{"compound": "BiThPaO6", "space_group": "Imm2", "method": "AFQMC on the volume (against r2SCAN)", "ΔV/V (AFQMC − DFT) [%]": -0.3}
{"compound": "wurtzite-derived BeSiN₂", "method": "AFQMC on the volume (against r2SCAN)", "ΔV/V (AFQMC − DFT) [%]": 0.4}